DFT results

At the r2SCAN+rVV10 level, the reaction H* + H* → H2(g) (recombinative desorption) at two bonded surface atoms (Ga-H and Bi-H) on GaAs (110) surface, otherwise clean (1.35 nm² cell) shows a q_Bader of the reacting Bi atom at the TS of -0.08 e and a q_Bader of the reacting Ga atom at the TS of 0.73 e.